MgLa₂FeSe₆ (space group R-3) by r2SCAN → electronic density of states near the Fermi level (within about 0.2 eV) 0.310 states/eV per atom, spin polarization near the Fermi level 40.09 %, largest local magnetic moment (spin contribution) 3.517 Bohr magnetons
Ti₂InGa (space group P4/mmm) by PBEsol → formation energy -0.4 eV per atom
Rb₂BaCd₂S₄ (space group C2/m) by PBEsol (remark: doubtful) → direction-averaged hole mass mh (harmonic mean) 1.244 m_0
BaPbAl₄Se₄Te₄ (space group C222) by vdW-DF-C09 → direction-averaged hole mass mh (harmonic mean) 0.468 m_0
SrTi₃O₇ (space group P2₁/m) by GW (G0W0@HSE06) → computed Eg^dir 5.119 eV
GdCuO2 (space group P63/mmc) by SevenNet-l3i5 (machine-learned potential) → formation energy -2.3 eV per atom
Ba₂CdSeO₆ (space group Fm-3m) by MACE-MPA-0 (machine-learned potential) (remark: without LO-TO splitting) → maximum zone-center phonon frequency (no LO-TO splitting) 610 cm-1
La₂Zr₂O₇ pyrochlore, (111)-plane biaxial strain: -1.2% by r2SCAN+SOC → computed Eg^dir 4.497 eV
orthorhombic Cu₂ZnGeS₄, -0.8% strain applied along the [010] axis by r2SCAN → direction-averaged hole mass mh (harmonic mean) 0.520 m_0, E_strained − E_unstrained 0.388 meV/atom, uniaxial stress σ (positive in tension) -0.778 GPa
Cr₃PtN (space group P-4m2) by r2SCAN → cell volume per atom 12 Å^3/atom
Pb5SnSe4Te2 (space group Pm) by PET-MAD-S 1.6 (machine-learned potential) → formation energy -0.5 eV per atom
NiCoAl₄ (space group P3m1) by PBEsol → formation energy -0.2 eV per atom
Pb₃Zn₅S₈ (space group P3m1), constrained to the Pb₃Cd₅S₈ lattice by PBEsol → computed band-gap energy 0.5 eV
Ga₃Al₂N₄P (space group R3m), -1.2% strain applied along the [0001] axis by PBEsol → electronic density of states near the Fermi level (within about 0.2 eV) 0.061 states/eV per atom, E_strained − E_unstrained 1.791 meV/atom, uniaxial stress σ (positive in tension) -3.833 GPa
Pb₄H₆Cl₁₀Si₄ (space group P-1), uniaxial [100] strain of -3.6%, laterally clamped by r2SCAN+D3(BJ) → average nearest-neighbor distance 1.934 Å, min. Pb–1NN distance 1.764 Å, distance from lead to the furthest atom in its first coordination sphere 1.776 Å
TiAlB₄ (space group P6/mmm), (11-20)-plane biaxial strain: +1.5% by PBEsol → cell volume per atom 9 Å^3/atom